Simulation summary

formula  space group  system  functional  remark  result
Mg3SeTe2(10-10) surface  P6_3mc  film 11.7 angstroms in thickness  PBE  -  theoretical E_g (direct) 2.137 eV
VGeSn(010) surface  Fdd2  film 9.0 angstroms in thickness  PBEsol  -  average nearest-neighbor distance ⟨d_NN⟩ 2.593 angstrom; separation of the film's two opposite outermost atomic planes 7.442 angstrom; minimum nearest-neighbour distance 2.496 angstrom
NaLiClBr  R3m  neutral vacancy on the Br sublattice, supercell of 28 atoms  PBE  -  net spin magnetic moment per cell 1 μB; maximum local spin moment 0.022 μB
SiO2  -  (0001) surface slab, ~7 Å thick  PBE  -  E_vac − E_CBM 4.97 eV
CsCrS2(11-20) surface  R-3m  film 5.5 angstroms in thickness  r2SCAN  -  average nearest-neighbor distance ⟨d_NN⟩ 2.590 angstrom; separation of the film's two opposite outermost atomic planes 5.185 angstrom; minimum nearest-neighbour distance 2.240 angstrom
Na2PdAs2(100) surface  Cmcm  film 6.0 angstroms in thickness  PBEsol  -  E_vac − E_CBM 2.22 eV
CoNiCu  I4mm  -  r2SCAN  doubtful: it includes the strain energy of another functional's geometry  E_f 0.07 eV/atom
Na3In  I4/mmm  neutral N interstitial, 32-atom cell, Na-rich  PET-OMat-S (machine-learned potential)  -  E_form 0.43 eV
Pt2ZnAg  P4/mmm  -  PBE  -  density of states N(E) averaged over approximately E_F ± 0.4 eV 0.462 states/eV per atom
MgZn4O5(100) surface  C2/m  film 13.0 angstroms in thickness  r2SCAN  -  average nearest-neighbor distance ⟨d_NN⟩ 2.004 angstrom; separation of the film's two opposite outermost atomic planes 11.98 angstrom; minimum nearest-neighbour distance 1.847 angstrom
rutile-type ZrO2  -  Hf substitutional on Zr, 1 out of 8  PET-OMat-S (machine-learned potential)  -  energy of substitution -0.39 eV
W2Ga5(100) surface  P4/mbm  film 13.6 angstroms in thickness  PBE  doubtful: it includes the strain energy of another functional's geometry  surface energy γ 1.43 J m-2
SnGe2SSe2(11-20) surface  P3m1  film 4.0 angstroms in thickness  PBEsol  -  theoretical E_g (direct) 1.336 eV
BaSr2Hg3  P-3m1  -  PBEsol  -  average volume per atom 31.6 A^3/atom
layered hexagonal AlN  P6_3/mmc  neutral interstitial H atom, supercell of 48 atoms  PBEsol  -  net spin magnetic moment per cell 0.998 μB; maximum local spin moment 0.219 μB
AgO4I  I-42m  (100) surface, 13.0 Å film  HSE06  doubtful: the step to a band edge, which was taken from another method's bands, may not hold here  theoretical E_g (direct) 1.515 eV
Sn2S3Se  Pmc2_1  2D sheet, thickness of 2 layers  HSE06@PBE  -  theoretical bandgap energy 1.61 eV
MoSeTe  R3m  2D sheet, 1 monolayer  PBE+D3(BJ)  doubtful  electron band mass 0.61 m0
Al  -  (311) film, about 11 Å thick, with Ag for the outermost Al  PBE  doubtful  density of states N(E) averaged over approximately E_F ± 0.2 eV 0.387 states/eV per atom
ScIn2AlGa2N6  Cm  -  SCAN  -  hole effective mass (harmonic mean over directions) 0.706 m0
ThBi2(100) surface  P4/nmm  film 11.3 angstroms in thickness  PET-OMat-S (machine-learned potential)  -  surface energy γ 0.80 J m-2
C15 YIr2  Fd-3m  Ag substituting for Ir, 1 in 16  PET-MAD-S 1.6 (machine-learned potential)  -  energy of substitution 1.24 eV
WMo3Se4Te4  P3m1  neutral W antisite on the Mo site (site 3 of 3), supercell of 36 atoms  rVV10  -  mean radial shift ⟨Δr⟩ of the defect's first neighbours (negative if inward) 0.001 angstrom; maximum host-atom displacement 0.004 angstrom
ZrWGa6  C2/m  Ge substitutional on Ga (next to 8 Ga, 3 W and 1 Zr), dopant: Ge, 16.7%  r2SCAN  -  density of states N(E) averaged over approximately E_F ± 0.4 eV 0.404 states/eV per atom